Crystal  Space group  Case  Functional  Result
SrTlLiCl<sub>4</sub>  P2<sub>1</sub>/m  -  r2SCAN+rVV10  average Li Bader charge 0.89 e; average Tl Bader charge 0.78 e; average Sr Bader charge 1.63 e; average Cl Bader charge -0.82 e
RuWV<sub>2</sub>  Fm-3m  99Ru Mössbauer spectrum  DFT-r2SCAN  Ru Mössbauer isomer shift with respect to ruthenium metal 0.14 mm/s; nuclear quadrupole coupling constant of ruthenium 0.00 mm/s
Ni<sub>9</sub>FeV<sub>2</sub>  P4/mmm  -  DFT-r2SCAN  occupation n_3d per V atom 3.9; vanadium 3d band centre (filled states only, Fermi level at zero) -2.90 eV; occupation n_3d per Fe atom 6.5; iron 3d band centre (filled states only, Fermi level at zero) -4.04 eV; occupation n_3d per Ni atom 8.8; nickel 3d band centre (filled states only, Fermi level at zero) -2.51 eV
Rb2ZrSi2O7  P21/m  -  DFT-r2SCAN  average volume per atom 15 Å^3/atom
C<sub>26</sub>H<sub>30</sub>O<sub>19</sub>  C2  -  r2SCAN+rVV10  occupation n_2p per C atom 2.5; normalized first moment of the occupied C 2p projected density of states about the VBM -5.80 eV; occupation n_1s per H atom 0.5; normalized first moment of the occupied H 1s projected density of states about the VBM -6.35 eV; occupation n_2p per O atom 4.6; normalized first moment of the occupied O 2p projected density of states about the VBM -4.65 eV
full-Heusler MnRh<sub>2</sub>Sb  Fm-3m  -  DFT-r2SCAN  J<sub>s</sub> 1.04 T; spin polarization at E<sub>F</sub> -26 %
Bi<sub>4</sub>Pd<sub>6</sub>Sr  P-6m2  -  DFT-r2SCAN  intensity reflection coefficient at 450 nm 44 %; intensity reflection coefficient at 550 nm 48 %; intensity reflection coefficient at 633 nm 57 %; intensity reflection coefficient at 650 nm 59 %
Rb<sub>6</sub>BrF<sub>5</sub>  C2/m  -  r2SCAN+rVV10  conduction-band effective mass at 10° from [101] 0.47 mₑ; electron effective mass perpendicular to that direction 0.46 mₑ
CeSeSI<sub>2</sub>  C2/m  -  r2SCAN+rVV10  calculated minimum vertical gap between the valence and conduction bands 0.76 eV; calculated fundamental gap including spin–orbit effects 0.67 eV
Sr<sub>2</sub>Ba<sub>3</sub>Sb<sub>3</sub>  P6<sub>3</sub>/mcm  -  r2SCAN+rVV10  bulk-to-shear modulus ratio 1.51; speed of longitudinal sound waves 3.40 km/s; v<sub>t</sub> 2.01 km/s; Debye velocity 2.23 km/s; Θ<sub>D</sub> 195 K; κ<sub>min</sub> 0.36 W/(m K)
MnAg<sub>2</sub>GeSe<sub>4</sub>  Pmn2<sub>1</sub>  -  r2SCAN+rVV10  elastic stiffness constant C<sub>11</sub> 67.1 GPa; elastic stiffness constant C<sub>12</sub> 40.7 GPa; elastic stiffness constant C<sub>13</sub> 33.5 GPa; elastic stiffness constant C<sub>22</sub> 71.3 GPa; elastic stiffness constant C<sub>23</sub> 45.0 GPa; elastic stiffness constant C<sub>33</sub> 82.1 GPa
Ca2Pt2Ga3Sn  Cm  -  DFT-r2SCAN  shortest Pt–Ga bond length 2.60 Å; shortest Pt–Sn bond length 2.72 Å; shortest Ca–Pt bond length 2.91 Å
AlCoNi<sub>2</sub>  F-43m  -  DFT-r2SCAN  Im ε<sub>inter</sub> at ħω = 3 eV 9.9; Im ε<sub>inter</sub> at ħω = 5 eV 6.2
CuRu<sub>2</sub>La<sub>3</sub>  P4/mmm  -  DFT-r2SCAN  bare conduction-electron plasma energy E<sub>p</sub> 3.76 eV; lowest principal unscreened plasma frequency 3.40 eV; lowest bulk plasmon energy 11.03 eV; percentage of solar radiation absorbed by an opaque slab 40 %; visible light transmittance of a 10 nm film 19 %; hyperbolic window width 0.00 eV
SnScO<sub>2</sub>  R-3m  -  DFT-r2SCAN  Im ε<sub>inter</sub> at ħω = 0.5 eV 9.9; Im ε<sub>inter</sub> at ħω = 0.75 eV 10; Im ε<sub>inter</sub> at ħω = 1 eV 4.2; Im ε<sub>inter</sub> at ħω = 1.25 eV 1.7; Im ε<sub>inter</sub> at ħω = 1.5 eV 0.90; Im ε<sub>inter</sub> at ħω = 2 eV 0.38
Bi<sub>7</sub>Ba<sub>10</sub>Sb<sub>3</sub>O<sub>30</sub>  P-1  -  DFT-r2SCAN  occupation n_5p per Ba atom 5.9; normalized first moment of the occupied Ba 5p projected density of states about the VBM -11.80 eV; occupation n_6s per Bi atom 1.5; normalized first moment of the occupied Bi 6s projected density of states about the VBM -8.56 eV; occupation n_6p per Bi atom 1.2; normalized first moment of the occupied Bi 6p projected density of states about the VBM -4.69 eV